DFT results

1. orthorhombic Ag1 Cu2 P1 S4 (space group Pmn2$_{1}$, No. 31), bromine-for-sulfur substitution (site 1 of 3), 1 out of 16: B1WC calculated E$_{LUMO}$ − E$_{HOMO}$ 0.948 eV, net μ$_{spin}$ per cell 1 μ_B, largest atomic spin magnetic moment 0.198 μ_B
2. TiCoPtAl (space group R3m), Nb substituting for Ti, 1 in 8: SOGGA11 calculated E$_{LUMO}$ − E$_{HOMO}$ 0.000 eV
3. monoclinic Al1 Cl1 S1 (space group P2$_{1}$/m, No. 11), neutral sulfur-on-chlorine antisite, calculated in a cell of 48 atoms: RS-DDH calculated E$_{LUMO}$ − E$_{HOMO}$ 3.207 eV, net μ$_{spin}$ per cell 1 μ_B, largest atomic spin magnetic moment 0.561 μ_B
4. hexagonal WSi$_{2}$, cobalt-for-silicon substitution, 1 out of 18: HSE06 calculated E$_{LUMO}$ − E$_{HOMO}$ 0.000 eV
5. tetragonal Br5 K2 Ni1 (space group I4mm, No. 107): HISS calculated E$_{LUMO}$ − E$_{HOMO}$ 0.861 eV, largest atomic spin magnetic moment 1.289 μ_B
6. Rb2NaTlF6 (space group Fm-3m), Pb substituting for Tl, 1 in 4: GW (G₀W₀@r²SCAN) calculated E$_{LUMO}$ − E$_{HOMO}$ 3.180 eV
7. monoclinic Cr1 K1 O2 (space group C2/m, No. 12), tin-for-chromium substitution, 1 out of 8: revM11 calculated E$_{LUMO}$ − E$_{HOMO}$ 6.020 eV, largest atomic spin magnetic moment 2.950 μ_B
8. triclinic Cu1 F6 Ge1 (space group P$\bar{1}$, No. 2), neutral copper-on-germanium antisite, calculated in a cell of 32 atoms: HISS calculated E$_{LUMO}$ − E$_{HOMO}$ 1.300 eV, net μ$_{spin}$ per cell 7 μ_B, largest atomic spin magnetic moment 1.384 μ_B
9. tetragonal Ge (space group P4$_{3}$2$_{1}$2, No. 96), substitutional gold (site 1 of 2), 1 out of 48: GFN1-xTB (tight binding) calculated E$_{LUMO}$ − E$_{HOMO}$ 0.000 eV
10. trigonal As1 In6 N1 P4 (space group P3m1, No. 156), germanium-for-indium substitution (site 2 of 6), 1 out of 18: PBEsol calculated E$_{LUMO}$ − E$_{HOMO}$ 0.000 eV
11. monoclinic Al1 Ga3 In4 Sb8 (space group Pm, No. 6), mercury-for-gallium substitution (site 1 of 3), 1 out of 6: AM05 calculated E$_{LUMO}$ − E$_{HOMO}$ 0.000 eV
12. rhombohedral Mg3 O8 V2 (space group R$\bar{3}$m, No. 166), hydrogen-for-oxygen substitution (3-fold site), 1 out of 32: LDA calculated E$_{LUMO}$ − E$_{HOMO}$ 0.339 eV
13. SrAgCrSe3 (space group P21/m), Pb substituting for Ag, 1 in 4: B3LYP calculated E$_{LUMO}$ − E$_{HOMO}$ 1.046 eV, net μ$_{spin}$ per cell 13 μ_B, largest atomic spin magnetic moment 3.600 μ_B
14. Hg3Zn2SeTe4 (space group Imm2): BLYP calculated E$_{LUMO}$ − E$_{HOMO}$ 0.031 eV
15. antiperovskite Ba$_{3}$SnO (space group Pm$\bar{3}$m, No. 221), chlorine-for-oxygen substitution, 1 out of 8: AM05 calculated E$_{LUMO}$ − E$_{HOMO}$ 0.000 eV
16. CuI2O6 (space group P21/m), neutral O vacancy (site 3 of 4), 36-atom cell: DD-RSH-CAM calculated E$_{LUMO}$ − E$_{HOMO}$ 3.644 eV, net μ$_{spin}$ per cell 4 μ_B, largest atomic spin magnetic moment 0.892 μ_B
17. Y3PO3 (space group P-1), neutral P vacancy, 28-atom cell: PBEsol calculated E$_{LUMO}$ − E$_{HOMO}$ 0.000 eV
18. monoclinic Ag1 O2 Sr1 (space group C2/m, No. 12), mercury-for-silver substitution (10-fold site), 1 out of 6: HSE06 calculated E$_{LUMO}$ − E$_{HOMO}$ 0.000 eV
19. orthorhombic Ba1 Ca1 Sb2 Zn1 (space group Cmc2$_{1}$, No. 36): LDA calculated E$_{LUMO}$ − E$_{HOMO}$ 0.107 eV
20. orthorhombic Al1 As2 Ga3 Sb2 (space group Amm2, No. 38), germanium-for-arsenic substitution (next to 2 Al and 2 Ga), doped with 12.5% germanium: BEEF-vdW calculated E$_{LUMO}$ − E$_{HOMO}$ 0.000 eV
21. beta-As$_{2}$Te$_{3}$, boron-for-tellurium substitution (6-fold site), 1 out of 21: rVV10 calculated E$_{LUMO}$ − E$_{HOMO}$ 0.000 eV
22. Mg4Zn3O7 (space group I4/mmm), Ag substituting for Zn (site 2 of 2), 16.7% Ag: HSE06 calculated E$_{LUMO}$ − E$_{HOMO}$ 0.000 eV
23. orthorhombic Cl4 Os1 (space group Cmmm, No. 65), neutral chlorine monovacancy (1-fold site), calculated in a cell of 30 atoms: HISS calculated E$_{LUMO}$ − E$_{HOMO}$ 1.878 eV, net μ$_{spin}$ per cell 1 μ_B, largest atomic spin magnetic moment 1.361 μ_B
24. trigonal Cd2 Hg3 Se6 Zn1 (space group P3m1, No. 156): WC calculated E$_{LUMO}$ − E$_{HOMO}$ 0.000 eV
25. Ga2Al5P4Sb3 (space group R3m), Sn substituting for Al (site 1 of 5), 5% Sn: SOGGA calculated E$_{LUMO}$ − E$_{HOMO}$ 0.000 eV
26. LaCrS3 (space group Pnma), Sb substituting for S (next to 2 Cr), 1 in 24: HSE06 (remark: doubtful: the moment doesn't fit the electron count, so bands are partly filled on this k-mesh) calculated E$_{LUMO}$ − E$_{HOMO}$ 0.000 eV, net μ$_{spin}$ per cell 24 μ_B, largest atomic spin magnetic moment 3.142 μ_B
27. tetragonal Ge2 O8 Sc1 Ta1 (space group I$\bar{4}$, No. 82), neutral germanium monovacancy (site 2 of 2), calculated in a cell of 24 atoms: r2SCAN calculated E$_{LUMO}$ − E$_{HOMO}$ 1.064 eV
28. monoclinic ordered Sn$_{0.3125}$Si$_{0.1875}$Ge$_{0.5}$ (space group Pm, No. 6): r2SCAN calculated E$_{LUMO}$ − E$_{HOMO}$ 0.000 eV
29. SC16 GaAs, selenium-for-arsenic substitution, 1 out of 16: HSE06 calculated E$_{LUMO}$ − E$_{HOMO}$ 0.000 eV
30. CaAuP (space group P63/mmc), Sn substituting for P, 1 in 8: PBEsol calculated E$_{LUMO}$ − E$_{HOMO}$ 0.000 eV
31. chalcopyrite ZnGeAs$_{2}$, palladium-for-zinc substitution, doped with 25% palladium: rev-vdW-DF2 calculated E$_{LUMO}$ − E$_{HOMO}$ 0.000 eV
32. monoclinic Cd1 In4 S1 Sb4 (space group Cm, No. 8), tellurium-for-antimony substitution (site 4 of 4), 1 out of 12: HSE06 calculated E$_{LUMO}$ − E$_{HOMO}$ 0.000 eV